cubic Y2O3 [Ia-3], Sc migration by the vacancy mechanism, path: the lowest for long-range travel, on Y's site, paired with a vacancy of Y, charge -3 by r2SCAN meta-GGA (remark: a rival form or path lies close; not checked against measurements) -> minimum eigenvalue of ΔPij = Pij(saddle) − ⟨Pij(ground state)⟩, averaged over orientations, P being the elastic dipole tensor (positive for expansion) 1.2 eV, middle eigenvalue of ΔP = P_saddle − ⟨P_ground state⟩, with ⟨ ⟩ the average over orientations (positive for lattice expansion) 9.7 eV, largest principal value of the saddle-point elastic dipole tensor relative to the orientationally averaged ground-state dipole tensor (positive for lattice expansion) 17.6 eV
rutile SnO2 [P4_2/mnm], interstitial vanadium diffusion, path: the lowest for long-range travel along one line, charge +3 by HSE06 hybrid DFT (remark: the supercell may bias an open shell's anisotropy; not checked against measurements) -> minimum eigenvalue of ΔPij = Pij(saddle) − ⟨Pij(ground state)⟩, averaged over orientations, P being the elastic dipole tensor (positive for expansion) 2.7 eV, middle eigenvalue of ΔP = P_saddle − ⟨P_ground state⟩, with ⟨ ⟩ the average over orientations (positive for lattice expansion) 3.6 eV, largest principal value of the saddle-point elastic dipole tensor relative to the orientationally averaged ground-state dipole tensor (positive for lattice expansion) 3.6 eV
CaF2 [Fm-3m], interstitial magnesium (Mg_{i}) diffusion, path: the lowest for long-range travel, charge +2 by DFT (PBEsol) (remark: a rival form or path lies close; not checked against measurements) -> minimum eigenvalue of ΔPij = Pij(saddle) − ⟨Pij(ground state)⟩, averaged over orientations, P being the elastic dipole tensor (positive for expansion) 2.3 eV, middle eigenvalue of ΔP = P_saddle − ⟨P_ground state⟩, with ⟨ ⟩ the average over orientations (positive for lattice expansion) 9.4 eV, largest principal value of the saddle-point elastic dipole tensor relative to the orientationally averaged ground-state dipole tensor (positive for lattice expansion) 10.1 eV
zircon-type HfSiO4, interstitial sulfur (S_{i}) diffusion, path: the lowest for long-range travel along one line, charge +2 by DFT (PBEsol) (remark: not checked against measurements) -> minimum eigenvalue of ΔPij = Pij(saddle) − ⟨Pij(ground state)⟩, averaged over orientations, P being the elastic dipole tensor (positive for expansion) -9.0 eV, middle eigenvalue of ΔP = P_saddle − ⟨P_ground state⟩, with ⟨ ⟩ the average over orientations (positive for lattice expansion) 5.8 eV, largest principal value of the saddle-point elastic dipole tensor relative to the orientationally averaged ground-state dipole tensor (positive for lattice expansion) 9.6 eV